Task: estimate the rev-vdW-DF2//r2SCAN+rVV10 result for the reaction NH2* + nPrCOOH → C4H7O2* + NH3 (nPrCOOH = butanoic acid) on amorphous Si3N4 with 4.3×10¹⁴ cm⁻² NH2 and 4.3×10¹⁴ cm⁻² NH (1.16 nm² cell) (remark: not checked against measurements; its edge-sharing tetrahedra may be unusually reactive; one patch of a glass that a learned potential made; the slab has a lower form).
Answer: reaction energy with the products still adsorbed, referenced to the separated reactants -0.86 eV, reaction energy from the separated reactants to the separated products -0.68 eV and desorption energy of the gaseous by-product 0.18 eV

Task: estimate the PBEsol ΔSCF on r2SCAN+rVV10 geometries result for a C atom (bonded to H, 2 C and Mg; C-C 1.39 to 1.47 Å, C-Mg 2.56 Å) of intact adsorbed MgCp2 on amorphous InGaZnO4 with 6.9 OH groups/nm² (coverage 0.86 per nm²) (remark: its lab check passed, but had no case like this; one small patch, and a learned potential made the glass; the surface is metastable, as it has a lower form; partly dissociated, with a bond stretched by over 18%; a bond of the surface opens).
Answer: C 1s core-level binding energy (CLBE, from the surface's pre-adsorption vacuum level, aligned to one measured peak) 288.81 eV